Q: What does SevenNet-0 (machine-learned potential) give for Pd9CdIn2 (P-3m1)?
A: The mean atomic volume is 16.5 Å^3/atom.